ZrNbN (P4/nmm), (101) slab, slab thickness = 9.1 Å by vdW-DF3-opt1 => D(E) averaged from about 0.2 eV below to about 0.2 eV above EF 0.881 states/eV per atom
CrNbCN (R3m), (11-20) slab, slab thickness = 4.6 Å by DFT-r2SCAN => D(E) averaged from about 0.2 eV below to about 0.2 eV above EF 0.434 states/eV per atom, spin polarization near EF 36.50 %, maximum local spin moment 2.853 Bohr magnetons